Calculated properties

rev-vdW-DF2//r²SCAN+rVV10 gives the reaction HfH2* + 2 F* → Hf vacancy + HfH2F2(g) at a top Hf atom (originally bonded to 6 F) on HfF4(-111) surface (1.78 nm^2 surface supercell) (remark: not checked against measurements) an E_des of the etch product of 2.70 eV.
RPBE//r²SCAN+rVV10 gives the reaction Ga(Me2amd)3* → Ga vacancy + Ga(Me2amd)3(g) (Me2amd = N,N'-dimethylacetamidinate) at a top Ga atom (originally bonded to 5 F) on GaF3(01-12) at its fivefold site (2.01 nm² cell) (remark: not checked against measurements; a state may be metastable) an E_des of the etch product of -0.18 eV.
ωB97M-V//r²SCAN+rVV10 predicts that the reaction La(OH)* + 2 Cl* → La vacancy + LaCl2(OH)(g) at a top La atom (originally bonded to 8 Cl) on LaCl3(10-10) surface (1.96 nm^2 surface supercell) (remark: not checked against measurements) has an E_des of the etch product of 5.55 eV.
HSE06-D3(BJ)//r²SCAN+rVV10 predicts that the reaction Al(acnac)2* + F* → Al vacancy + AlF(acnac)2(g) (acnac = 4-iminopent-2-en-2-olate) at a top Al atom (originally bonded to 5 F) on fivefold-coordinated site on the α-AlF3 (01-12) surface (1.92 nm^2 surface supercell) (remark: not checked against measurements; a state may be metastable) has an E_des of the etch product of 4.81 eV.
rev-vdW-DF2//r²SCAN+rVV10 gives the reaction ZrI4* → Zr vacancy + ZrI4(g) at a top Zr atom (originally bonded to 6 F) on (-111) surface of β-ZrF4 (1.80 nm^2 surface supercell) (remark: not checked against measurements) an E_des of the etch product of 0.44 eV.
HSE06-D3(BJ)//r²SCAN+rVV10 predicts that the reaction Mn(Me2amd)* + Cl* → Mn vacancy + MnCl(Me2amd)(g) (Me2amd = N,N'-dimethylacetamidinate) at a top Mn atom (originally bonded to 5 Cl) on MnCl2(10-14) surface (1.58 nm^2 surface supercell) (remark: not checked against measurements) has an E_des of the etch product of 2.89 eV.
RPBE//r²SCAN+rVV10 gives the reaction Hf(NH2)2* + 2 Cl* → Hf vacancy + HfCl2(NH2)2(g) at a top Hf atom (originally bonded to 4 O and 3 Cl) on Cl-terminated m-HfO2(-111) (9.2 Cl nm⁻²) (1.31 nm^2 surface supercell) (remark: not checked against measurements; includes the strain of a crowded layer; may include a rearrangement of the surface) an E_des of the etch product of 0.98 eV.
RPBE//r²SCAN+rVV10 gives the reaction Al(NH2)2* + F* → Al vacancy + AlF(NH2)2(g) at a top Al atom (originally bonded to 3 F and 3 O) on fluorinated alpha-Al2O3(0001), 10.2 F/nm² (1.37 nm² cell of a rebuilt version of the surface) (remark: not checked against measurements; the surface has many rebuilt forms, and lower ones may exist) an E_des of the etch product of 4.18 eV.
ωB97M-V//r²SCAN+rVV10 gives the reaction Y(HCOO)2* + F* → Y vacancy + YF(HCOO)2(g) at a top Y atom (originally bonded to 3 O and 3 F) on F-covered bixbyite Y2O3(111) with 3.1 F atoms per nm² (1.94 nm^2 surface supercell) (remark: not checked against measurements; a state may be metastable) an E_des of the etch product of 8.11 eV.
RPBE//r²SCAN+rVV10 gives the reaction Sc(py)* + 3 F* → Sc vacancy + ScF3(py)(g) (py = pyridine) at a top Sc atom (originally bonded to 6 F) on ScF3(100) surface at a six-coordinate site (1.62 nm^2 surface supercell) (remark: not checked against measurements; a state may be metastable; includes a rearrangement of the surface; the vacancy's form may be peculiar to r2SCAN+rVV10) an E_des of the etch product of 3.13 eV.
rev-vdW-DF2//r²SCAN+rVV10 gives the reaction Hf(tfac)* + 3 F* → Hf vacancy + HfF3(tfac)(g) (tfac = trifluoroacetylacetonate) at a top Hf atom (originally bonded to 6 F; already out on the surface, 6.3 Å from its lattice site) on fluorinated (-111)-oriented slab of monoclinic HfO2 with 18.3 × 10¹⁴ fluorine atoms per cm² (1.31 nm² cell of a rebuilt version of the surface) (remark: not checked against measurements; the surface has many rebuilt forms, and lower ones may exist; the surface is metastable, as it has a lower form) an E_des of the etch product of 2.73 eV.
RPBE//r²SCAN+rVV10 gives the reaction Sn(CH3COO)2* + 2 F* → Sn vacancy + SnF2(CH3COO)2(g) at a top Sn atom (originally bonded to 6 F) on SnF4(001) surface (1.65 nm^2 surface supercell) (remark: not checked against measurements) an E_des of the etch product of 0.44 eV.